Relaxed structures from a DFT study of Zr on Co's site at the basal ⟨a⟩ edge dislocation in Co (P63/mmc)

They can include metastable forms and reference structures, such as a clean host or a free molecule. Learned potentials proposed many of the starting structures, and made any amorphous part.

The defect in the dipole's cell (Co743Zr, net moment 1230.4 μB), relaxed in RPBE with the first 502 atoms held:
744
Lattice="39.1538 0 0 0.0682 24.4975 2.1788 0 0 8.7151" pbc="T T T"
Co 9.427 5.296 0.511
Co 12.111 5.293 0.528
Co 6.728 5.303 0.561
Co 14.832 5.261 0.603
Co 19.924 0.987 0.742
Co 17.309 1.12 0.718
Co 14.694 1.227 0.691
Co 6.795 1.272 0.68
Co 9.428 1.291 0.673
Co 12.07 1.279 0.676
Co 25.227 4.828 0.71
Co 22.678 4.904 0.705
Co 20.113 5.01 0.694
Co 17.511 5.135 0.667
Co 25.126 0.775 0.777
Co 22.529 0.862 0.76
Co 5.88 9.446 0.857
Co 10.704 9.447 0.927
Co 8.297 9.457 0.914
Co 13.114 9.45 0.887
Co 8.098 3.301 1.234
Co 10.758 3.294 1.22
Co 16.056 3.208 1.316
Co 13.414 3.287 1.257
Co 24.245 15.09 1.342
Co 23.881 2.838 1.432
Co 21.295 2.939 1.408
Co 18.688 3.068 1.37
Co 24.046 6.899 1.417
Co 21.556 6.989 1.432
Co 24.162 10.996 1.392
Co 21.711 11.099 1.433
Co 21.816 15.221 1.413
Co 19.091 7.109 1.463
Co 16.668 7.256 1.538
Co 19.27 11.233 1.478
Co 16.831 11.371 1.524
Co 19.377 15.364 1.459
Co 2.073 15.455 1.482
Co 4.541 15.55 1.504
Co 16.923 15.485 1.489
Co 7.018 15.61 1.521
Co 9.498 15.634 1.53
Co 11.977 15.621 1.527
Co 14.454 15.571 1.511
Co 7.053 11.51 1.598
Co 9.497 11.519 1.625
Co 11.937 11.513 1.614
Co 14.385 11.471 1.573
Co 7.105 7.394 1.748
Co 14.284 7.38 1.679
Co 9.499 7.357 1.81
Co 11.901 7.366 1.789
Co 29.078 17.145 2.542
Co 26.68 17.123 2.584
Co 31.478 17.118 2.581
Co 8.084 5.301 2.708
Co 10.768 5.293 2.689
Co 13.466 5.29 2.739
Co 26.629 12.991 2.748
Co 24.3 17.139 2.715
Co 33.857 17.119 2.71
Co 16.184 5.202 2.819
Co 24.104 8.946 2.848
Co 24.179 13.047 2.793
Co 21.736 13.16 2.842
Co 21.909 17.282 2.842
Co 36.248 17.255 2.838
Co 23.828 0.813 2.948
Co 21.228 0.921 2.93
Co 18.617 1.054 2.909
Co 5.487 1.244 2.867
Co 16.001 1.18 2.883
Co 8.109 1.286 2.854
Co 10.75 1.288 2.852
Co 13.384 1.26 2.861
Co 23.953 4.862 2.887
Co 21.398 4.954 2.88
Co 18.818 5.07 2.862
Co 21.639 9.041 2.872
Co 19.189 9.169 2.905
Co 19.297 13.301 2.887
Co 16.854 13.429 2.932
Co 19.474 17.422 2.902
Co 38.682 17.392 2.898
Co 2 17.507 2.923
Co 17 17.535 2.927
Co 4.494 17.596 2.936
Co 14.507 17.618 2.94
Co 6.996 17.656 2.944
Co 9.501 17.681 2.947
Co 12.005 17.668 2.946
Co 1.774 21.559 2.94
Co 17.234 21.588 2.938
Co 4.356 21.657 2.92
Co 6.929 21.723 2.91
Co 12.077 21.736 2.91
Co 14.652 21.68 2.919
Co 9.502 21.751 2.907
Co 26.424 0.747 2.964
Co 16.754 9.315 2.956
Co 14.325 9.43 3.032
Co 4.591 13.5 2.958
Co 14.402 13.522 2.971
Co 7.047 13.562 2.987
Co 9.499 13.581 2.998
Co 11.949 13.57 2.994
Co 22.46 21.324 3.022
Co 35.703 21.3 3.024
Co 38.328 21.434 2.974
Co 19.834 21.465 2.972
Co 9.501 9.449 3.107
Co 7.091 9.462 3.068
Co 11.908 9.45 3.091
Co 25.101 21.222 3.082
Co 27.752 21.205 3.129
Co 30.413 21.201 3.13
Co 33.064 21.208 3.083
Co 6.774 3.299 3.437
Co 9.428 3.297 3.399
Co 12.088 3.293 3.412
Co 27.871 15.05 3.433
Co 17.375 3.14 3.523
Co 14.736 3.26 3.465
Co 25.459 15.054 3.483
Co 25.169 2.801 3.617
Co 22.59 2.884 3.6
Co 19.995 3.001 3.57
Co 22.799 6.94 3.602
Co 20.319 7.046 3.622
Co 22.936 11.042 3.591
Co 25.389 10.961 3.555
Co 20.49 11.164 3.634
Co 23.031 15.149 3.56
Co 20.598 15.294 3.617
Co 3.142 19.59 3.646
Co 15.861 19.616 3.647
Co 5.689 19.667 3.643
Co 8.231 19.712 3.642
Co 10.772 19.718 3.642
Co 13.314 19.685 3.644
Co 21.213 23.411 3.63
Co 18.601 23.545 3.607
Co 3.012 23.633 3.595
Co 5.606 23.722 3.579
Co 13.402 23.739 3.573
Co 15.998 23.662 3.589
Co 8.2 23.768 3.565
Co 10.802 23.773 3.561
Co 17.873 7.18 3.671
Co 18.051 11.304 3.68
Co 15.61 11.429 3.727
Co 18.152 15.428 3.654
Co 3.305 15.506 3.672
Co 15.69 15.533 3.68
Co 5.779 15.585 3.692
Co 8.258 15.627 3.706
Co 10.738 15.632 3.709
Co 13.216 15.601 3.699
Co 34.491 19.244 3.732
Co 23.664 19.266 3.73
Co 21.01 19.397 3.677
Co 37.147 19.369 3.677
Co 0.583 19.487 3.654
Co 18.421 19.517 3.656
Co 26.449 23.228 3.676
Co 29.087 23.209 3.681
Co 23.829 23.294 3.657
Co 15.473 7.331 3.782
Co 5.828 11.487 3.755
Co 8.277 11.519 3.794
Co 10.717 11.517 3.803
Co 13.16 11.499 3.775
Co 26.388 19.205 3.81
Co 29.078 19.205 3.846
Co 31.767 19.197 3.812
Co 13.095 7.382 3.925
Co 8.299 7.373 3.97
Co 10.701 7.354 3.988
Co 27.876 17.14 4.731
Co 30.28 17.137 4.73
Co 25.489 17.111 4.819
Co 32.668 17.101 4.815
Co 6.728 5.302 4.919
Co 9.427 5.296 4.868
Co 12.111 5.294 4.886
Co 25.404 13.011 4.948
Co 14.694 1.227 5.049
Co 6.795 1.272 5.037
Co 9.428 1.291 5.031
Co 12.07 1.279 5.034
Co 17.511 5.135 5.024
Co 14.831 5.261 4.96
Co 25.342 8.911 5.017
Co 22.87 8.989 5.038
Co 22.956 13.097 4.997
Co 20.517 13.23 5.044
Co 23.109 17.205 4.966
Co 35.048 17.182 4.961
Co 25.126 0.775 5.135
Co 22.529 0.862 5.118
Co 19.924 0.987 5.099
Co 17.309 1.12 5.075
Co 25.227 4.828 5.067
Co 22.678 4.904 5.063
Co 20.113 5.01 5.052
Co 20.412 9.102 5.065
Co 17.97 9.241 5.106
Co 18.077 13.368 5.088
Co 15.628 13.481 5.131
Co 37.459 17.326 5.054
Co 20.697 17.355 5.057
Co 0.76 17.452 5.092
Co 18.241 17.482 5.096
Co 3.245 17.555 5.109
Co 5.744 17.63 5.119
Co 13.257 17.647 5.123
Co 15.755 17.58 5.113
Co 8.248 17.673 5.125
Co 10.753 17.679 5.126
Co 0.477 21.499 5.134
Co 18.531 21.53 5.132
Co 3.067 21.612 5.108
Co 15.941 21.639 5.106
Co 5.642 21.695 5.093
Co 8.215 21.742 5.087
Co 10.789 21.749 5.087
Co 13.364 21.713 5.092
Co 5.88 9.446 5.214
Co 15.539 9.382 5.171
Co 13.114 9.45 5.245
Co 5.819 13.536 5.153
Co 8.274 13.576 5.174
Co 10.724 13.579 5.176
Co 13.175 13.552 5.164
Co 34.384 21.243 5.232
Co 23.78 21.263 5.231
Co 21.144 21.395 5.174
Co 37.018 21.367 5.176
Co 10.704 9.447 5.285
Co 8.297 9.457 5.272
Co 26.425 21.207 5.288
Co 29.083 21.204 5.315
Co 31.741 21.198 5.289
Co 8.099 3.301 5.591
Co 10.759 3.294 5.577
Co 13.414 3.287 5.615
Co 26.667 15.046 5.632
Co 29.075 15.052 5.604
Co 18.688 3.068 5.727
Co 16.056 3.208 5.674
Co 24.162 10.996 5.749
Co 24.245 15.089 5.7
Co 6.902 23.75 5.75
Co 9.5 23.775 5.739
Co 12.103 23.761 5.744
Co 23.881 2.838 5.789
Co 21.295 2.939 5.766
Co 24.046 6.899 5.774
Co 21.556 6.989 5.789
Co 19.091 7.109 5.82
Co 21.711 11.099 5.791
Co 19.27 11.233 5.835
Co 21.816 15.221 5.771
Co 19.377 15.364 5.816
Co 2.073 15.455 5.839
Co 16.923 15.485 5.847
Co 38.447 19.429 5.842
Co 1.865 19.542 5.828
Co 19.71 19.459 5.843
Co 4.416 19.633 5.823
Co 17.138 19.57 5.829
Co 6.96 19.694 5.821
Co 9.501 19.72 5.82
Co 12.043 19.706 5.822
Co 14.587 19.655 5.824
Co 22.522 23.348 5.822
Co 25.137 23.254 5.847
Co 19.906 23.478 5.797
Co 17.298 23.608 5.777
Co 4.309 23.683 5.766
Co 14.7 23.706 5.76
Co 16.668 7.256 5.895
Co 16.831 11.371 5.882
Co 14.385 11.471 5.93
Co 4.541 15.55 5.861
Co 7.018 15.61 5.879
Co 9.498 15.634 5.888
Co 11.977 15.621 5.884
Co 14.454 15.571 5.869
Co 22.325 19.331 5.877
Co 35.831 19.305 5.878
Co 27.766 23.214 5.859
Co 14.284 7.38 6.036
Co 7.053 11.51 5.956
Co 9.497 11.519 5.982
Co 11.937 11.513 5.972
Co 25.026 19.218 5.951
Co 27.737 19.205 6.015
Co 30.42 19.202 6.016
Co 33.129 19.204 5.953
Co 7.105 7.393 6.106
Co 11.901 7.366 6.147
Co 9.498 7.357 6.167
Co 26.68 17.123 6.941
Co 29.078 17.146 6.9
Co 31.477 17.117 6.939
Co 10.768 5.293 7.047
Co 8.084 5.301 7.065
Co 13.467 5.29 7.097
Co 26.629 12.991 7.106
Co 24.3 17.137 7.073
Co 33.857 17.12 7.067
Co 5.487 1.244 7.225
Co 16.001 1.18 7.24
Co 8.109 1.286 7.211
Co 10.75 1.288 7.21
Co 13.385 1.26 7.218
Co 23.953 4.862 7.244
Co 21.398 4.954 7.237
Co 18.818 5.07 7.22
Co 16.184 5.202 7.176
Co 24.104 8.946 7.205
Co 21.639 9.041 7.229
Co 24.179 13.047 7.151
Co 21.736 13.16 7.199
Co 19.297 13.3 7.245
Co 21.909 17.282 7.2
Co 36.248 17.255 7.195
Co 26.424 0.747 7.322
Co 23.828 0.813 7.305
Co 21.228 0.921 7.288
Co 18.617 1.054 7.266
Co 19.189 9.169 7.262
Co 16.754 9.314 7.314
Co 16.854 13.429 7.289
Co 4.591 13.5 7.315
Co 14.402 13.522 7.328
Co 7.047 13.562 7.345
Co 19.474 17.422 7.259
Co 38.682 17.392 7.256
Co 2 17.507 7.28
Co 17.001 17.535 7.285
Co 4.494 17.596 7.293
Co 14.507 17.618 7.297
Co 6.996 17.656 7.302
Co 9.501 17.681 7.305
Co 12.005 17.668 7.304
Co 38.328 21.434 7.332
Co 19.834 21.465 7.33
Co 1.774 21.558 7.298
Co 17.234 21.588 7.296
Co 4.356 21.658 7.278
Co 6.929 21.723 7.268
Co 12.077 21.736 7.267
Co 14.652 21.68 7.276
Co 9.502 21.751 7.265
Co 14.325 9.43 7.389
Co 7.091 9.461 7.426
Co 11.908 9.45 7.449
Co 9.499 13.581 7.356
Co 11.949 13.57 7.351
Co 25.101 21.222 7.439
Co 33.064 21.208 7.441
Co 22.461 21.324 7.38
Co 35.703 21.3 7.382
Co 9.501 9.449 7.464
Co 27.753 21.205 7.486
Co 30.413 21.201 7.487
Co 6.773 3.299 7.794
Co 9.428 3.296 7.756
Co 12.088 3.293 7.769
Co 14.736 3.26 7.823
Co 25.459 15.055 7.841
Co 27.871 15.051 7.79
Co 19.995 3.001 7.927
Co 17.375 3.14 7.881
Co 22.936 11.042 7.948
Co 25.389 10.961 7.912
Co 23.031 15.149 7.917
Co 5.605 23.722 7.937
Co 13.402 23.739 7.93
Co 15.998 23.662 7.947
Co 8.2 23.768 7.922
Co 10.802 23.773 7.919
Co 25.169 2.801 7.975
Co 22.59 2.884 7.958
Co 22.799 6.94 7.959
Co 20.319 7.046 7.98
Co 17.873 7.18 8.028
Co 20.49 11.164 7.992
Co 18.051 11.304 8.037
Co 20.598 15.294 7.975
Co 18.152 15.428 8.011
Co 3.305 15.506 8.03
Co 15.69 15.532 8.037
Co 5.779 15.585 8.049
Co 21.01 19.397 8.035
Co 37.147 19.368 8.035
Co 0.583 19.487 8.012
Co 18.421 19.517 8.013
Co 3.142 19.59 8.003
Co 15.861 19.616 8.005
Co 5.689 19.667 8
Co 8.231 19.712 7.999
Co 10.772 19.718 8
Co 13.314 19.685 8.001
Co 26.449 23.228 8.033
Co 29.087 23.209 8.039
Co 23.829 23.294 8.014
Co 21.214 23.411 7.987
Co 18.601 23.545 7.965
Co 3.012 23.633 7.953
Co 15.473 7.33 8.139
Co 15.61 11.429 8.085
Co 5.828 11.487 8.112
Co 13.16 11.5 8.132
Co 8.258 15.627 8.063
Co 10.738 15.632 8.067
Co 13.216 15.601 8.056
Co 34.491 19.245 8.09
Co 23.664 19.265 8.088
Co 8.276 11.519 8.152
Co 10.717 11.517 8.16
Co 26.389 19.205 8.168
Co 29.079 19.205 8.204
Co 31.768 19.196 8.169
Co 8.298 7.372 8.327
Co 10.701 7.354 8.346
Co 13.095 7.382 8.282
Co 27.876 17.14 9.089
Co 30.281 17.137 9.088
Co 25.489 17.112 9.176
Co 32.668 17.101 9.172
Co 25.404 13.012 9.306
Co 23.109 17.205 9.323
Co 35.048 17.182 9.318
Co 25.342 8.911 9.374
Co 22.87 8.989 9.395
Co 20.412 9.102 9.423
Co 22.956 13.097 9.354
Co 20.517 13.23 9.401
Co 18.077 13.368 9.446
Co 37.459 17.326 9.411
Co 20.697 17.355 9.415
Co 0.76 17.452 9.449
Co 5.642 21.695 9.45
Co 8.215 21.742 9.444
Co 10.789 21.749 9.444
Co 13.364 21.713 9.449
Co 17.97 9.241 9.464
Co 15.539 9.382 9.529
Co 5.819 13.536 9.511
Co 15.628 13.481 9.489
Co 8.274 13.576 9.531
Co 10.724 13.579 9.534
Co 13.175 13.551 9.521
Co 18.241 17.482 9.453
Co 3.245 17.555 9.466
Co 5.744 17.63 9.477
Co 13.257 17.647 9.48
Co 15.755 17.58 9.471
Co 8.248 17.673 9.482
Co 10.753 17.679 9.484
Co 21.144 21.395 9.532
Co 37.018 21.367 9.533
Co 0.477 21.499 9.492
Co 18.531 21.53 9.49
Co 3.066 21.612 9.465
Co 15.941 21.639 9.463
Co 26.425 21.207 9.645
Co 31.741 21.198 9.647
Co 34.384 21.243 9.589
Co 23.78 21.263 9.588
Co 29.083 21.204 9.672
Co 26.667 15.047 9.99
Co 29.075 15.052 9.961
Co 17.298 23.608 10.134
Co 4.309 23.683 10.124
Co 6.902 23.75 10.108
Co 14.7 23.706 10.117
Co 9.5 23.776 10.097
Co 12.103 23.761 10.102
Co 22.325 19.33 10.234
Co 35.831 19.305 10.236
Co 38.447 19.429 10.2
Co 1.865 19.542 10.185
Co 19.71 19.459 10.2
Co 4.416 19.632 10.18
Co 17.138 19.57 10.187
Co 6.96 19.694 10.178
Co 9.501 19.72 10.178
Co 12.043 19.706 10.179
Co 14.587 19.655 10.181
Co 27.766 23.214 10.216
Co 22.522 23.348 10.18
Co 25.137 23.254 10.204
Co 19.906 23.478 10.154
Co 25.026 19.219 10.308
Co 33.129 19.204 10.31
Co 27.738 19.205 10.373
Co 30.42 19.201 10.373
Co 4.015 5.224 0.643
Co 1.571 1.084 0.727
Co 4.182 1.201 0.7
Co 27.765 4.784 0.711
Co 30.308 4.778 0.712
Co 32.875 4.838 0.706
Co 37.926 5 0.702
Co 1.38 5.096 0.688
Co 27.722 0.729 0.792
Co 30.324 0.725 0.794
Co 32.918 0.745 0.786
Co 35.515 0.835 0.772
Co 38.12 0.94 0.752
Co 35.4 4.787 0.795
Co 2.82 3.165 1.349
Co 5.454 3.277 1.289
Co 29.026 2.747 1.449
Co 26.454 2.772 1.444
Co 31.598 2.767 1.448
Co 36.775 2.886 1.437
Co 0.202 3.033 1.395
Co 26.539 6.841 1.409
Co 29.034 6.818 1.407
Co 31.526 6.833 1.414
Co 39.062 7.076 1.448
Co 26.614 10.938 1.364
Co 29.062 10.92 1.356
Co 31.513 10.926 1.362
Co 33.956 11.009 1.401
Co 36.44 11.101 1.438
Co 36.336 15.199 1.409
Co 34.159 2.795 1.454
Co 34.01 6.884 1.52
Co 36.6 6.968 1.525
Co 2.343 7.207 1.494
Co 38.877 11.197 1.464
Co 2.163 11.333 1.507
Co 38.776 15.337 1.453
Co 4.734 7.352 1.604
Co 4.604 11.449 1.552
Co 29.069 12.982 2.728
Co 31.51 12.987 2.744
Co 2.691 5.162 2.847
Co 5.368 5.28 2.781
Co 26.577 8.888 2.829
Co 29.054 8.866 2.82
Co 31.536 8.886 2.822
Co 33.963 13.041 2.799
Co 36.408 13.145 2.845
Co 36.814 0.887 2.946
Co 0.269 1.016 2.915
Co 2.878 1.146 2.892
Co 26.494 4.801 2.888
Co 29.033 4.778 2.889
Co 31.575 4.79 2.886
Co 34.117 4.837 2.93
Co 36.678 4.922 2.927
Co 0.089 5.036 2.871
Co 34.014 8.945 2.879
Co 36.494 9.031 2.899
Co 38.949 9.14 2.887
Co 2.239 9.27 2.93
Co 38.85 13.27 2.879
Co 2.14 13.397 2.918
Co 29.022 0.722 2.972
Co 31.621 0.734 2.966
Co 34.22 0.788 2.962
Co 4.668 9.404 2.995
Co 30.277 15.048 3.431
Co 4.137 3.23 3.498
Co 27.839 10.924 3.536
Co 30.286 10.923 3.535
Co 32.688 15.048 3.48
Co 30.312 2.748 3.627
Co 27.74 2.754 3.625
Co 32.879 2.775 3.626
Co 35.464 2.86 3.616
Co 38.062 2.958 3.592
Co 1.509 3.096 3.552
Co 27.785 6.825 3.585
Co 30.281 6.821 3.586
Co 25.291 6.866 3.59
Co 32.771 6.856 3.604
Co 35.309 6.922 3.621
Co 37.833 7.021 3.622
Co 1.13 7.139 3.642
Co 32.736 10.964 3.555
Co 35.201 11.029 3.589
Co 37.658 11.148 3.627
Co 35.119 15.135 3.555
Co 37.555 15.269 3.612
Co 0.846 15.397 3.647
Co 36.956 23.379 3.638
Co 0.415 23.506 3.615
Co 3.545 7.281 3.716
Co 0.944 11.268 3.664
Co 3.382 11.396 3.707
Co 31.722 23.213 3.679
Co 34.342 23.271 3.664
Co 5.922 7.397 3.859
Co 27.848 12.984 4.912
Co 30.286 12.983 4.909
Co 32.73 13.013 4.947
Co 1.39 5.096 5.042
Co 4.018 5.225 4.998
Co 27.813 8.873 5.001
Co 30.288 8.874 5
Co 32.758 8.915 5.015
Co 35.185 13.094 4.997
Co 37.632 13.211 5.04
Co 27.721 0.729 5.148
Co 30.32 0.722 5.149
Co 32.914 0.749 5.141
Co 35.517 0.824 5.129
Co 38.125 0.945 5.108
Co 1.575 1.082 5.082
Co 4.184 1.2 5.057
Co 27.761 4.783 5.067
Co 30.297 4.776 5.068
Co 32.825 4.804 5.071
Co 35.394 4.904 5.123
Co 37.978 4.974 5.063
Co 35.254 8.956 5.077
Co 37.736 9.088 5.058
Co 1.024 9.205 5.087
Co 3.456 9.342 5.137
Co 0.919 13.335 5.077
Co 3.365 13.454 5.116
Co 5.455 3.277 5.646
Co 31.48 15.045 5.63
Co 2.822 3.163 5.705
Co 33.989 6.886 5.709
Co 36.623 6.971 5.719
Co 26.613 10.938 5.722
Co 29.061 10.923 5.713
Co 31.511 10.941 5.724
Co 33.97 11.011 5.734
Co 33.903 15.078 5.695
Co 29.025 2.744 5.805
Co 26.454 2.772 5.801
Co 31.598 2.754 5.809
Co 34.174 2.791 5.782
Co 36.761 2.886 5.766
Co 0.205 3.024 5.756
Co 26.538 6.841 5.766
Co 29.029 6.818 5.761
Co 31.514 6.833 5.765
Co 39.071 7.077 5.804
Co 2.347 7.208 5.848
Co 36.428 11.103 5.774
Co 38.877 11.208 5.826
Co 36.336 15.199 5.766
Co 38.776 15.336 5.811
Co 35.649 23.316 5.828
Co 38.263 23.442 5.803
Co 1.715 23.572 5.783
Co 2.163 11.335 5.864
Co 4.604 11.45 5.909
Co 30.407 23.207 5.86
Co 33.034 23.235 5.85
Co 4.736 7.353 5.961
Co 5.368 5.281 7.14
Co 29.067 12.985 7.085
Co 31.507 12.994 7.103
Co 33.96 13.041 7.15
Co 2.88 1.144 7.249
Co 34.056 4.737 7.228
Co 26.492 4.8 7.246
Co 29.024 4.774 7.247
Co 36.745 4.835 7.226
Co 0.112 5.031 7.237
Co 2.697 5.16 7.205
Co 26.575 8.889 7.187
Co 29.046 8.869 7.178
Co 31.516 8.891 7.187
Co 33.965 9.037 7.179
Co 36.533 9.123 7.206
Co 36.409 13.143 7.198
Co 38.852 13.275 7.237
Co 29.02 0.719 7.33
Co 31.617 0.726 7.323
Co 34.215 0.788 7.313
Co 36.819 0.888 7.296
Co 0.274 1.009 7.272
Co 31.55 4.781 7.25
Co 38.967 9.146 7.253
Co 2.247 9.274 7.288
Co 2.141 13.399 7.275
Co 4.671 9.406 7.353
Co 32.689 15.048 7.838
Co 30.276 15.05 7.79
Co 1.515 3.091 7.911
Co 4.138 3.229 7.856
Co 27.778 6.824 7.943
Co 30.261 6.82 7.942
Co 25.289 6.865 7.949
Co 32.691 6.851 7.943
Co 27.836 10.926 7.895
Co 30.28 10.928 7.894
Co 32.726 10.979 7.92
Co 35.197 11.035 7.949
Co 35.119 15.132 7.913
Co 30.306 2.742 7.987
Co 27.738 2.753 7.984
Co 32.868 2.758 7.995
Co 35.466 2.858 7.972
Co 38.075 2.943 7.96
Zr 35.3 6.912 7.969
Co 37.904 7.02 7.967
Co 1.15 7.14 7.999
Co 37.663 11.16 7.992
Co 0.948 11.272 8.022
Co 37.554 15.268 7.97
Co 0.846 15.398 8.006
Co 31.722 23.212 8.036
Co 34.341 23.27 8.02
Co 36.958 23.377 7.995
Co 0.415 23.505 7.971
Co 3.553 7.28 8.075
Co 3.384 11.398 8.065
Co 5.925 7.398 8.217
Co 27.85 12.984 9.27
Co 30.29 12.98 9.27
Co 32.735 13.016 9.306
Co 27.818 8.872 9.36
Co 30.3 8.872 9.359
Co 32.804 8.88 9.364
Co 37.699 9.05 9.407
Co 1.015 9.204 9.445
Co 35.187 13.086 9.357
Co 37.63 13.215 9.399
Co 0.917 13.334 9.436
Co 35.255 9.077 9.464
Co 3.452 9.34 9.495
Co 3.365 13.453 9.475
Co 31.48 15.045 9.988
Co 33.904 15.077 10.054
Co 1.716 23.571 10.142
Co 30.405 23.205 10.219
Co 33.034 23.235 10.209
Co 35.649 23.32 10.187
Co 38.263 23.442 10.161
